Simulation summary

- Cs3RbOI2 (Immm): r²SCAN volume per atom 45.7 Å³/atom
- CaInSeS (R3m, No. 160): DFT-LDA volume per atom 23.4 Å³/atom
- CoAg$_2$Cu$_2$ (I4/mmm, No. 139), biaxial ε$_∥$ = +2%, (001) plane: r²SCAN volume per atom 13.9 Å³/atom
- Sc$_2$In$_2$GaN$_5$ (R3m, No. 160), pressure: 20 GPa: GGA-PBEsol volume per atom 10.5 Å³/atom
- NaInO$_2$ (I$\bar{4}$2d, No. 122): GGA-PBEsol volume per atom 15.6 Å³/atom
- OsTlCl6 (R-3m): GGA-PBEsol volume per atom 25.7 Å³/atom
- Mn$_4$FeNi$_3$ (Pmmm, No. 47), under uniaxial strain of +1% in the [010] direction: SevenNet-0 (machine-learned potential) volume per atom 12.2 Å³/atom
- Ti$_2$ZnGa (P4/mmm, No. 123), biaxial ε$_∥$ = +2.4%, (001) plane: r²SCAN volume per atom 15.6 Å³/atom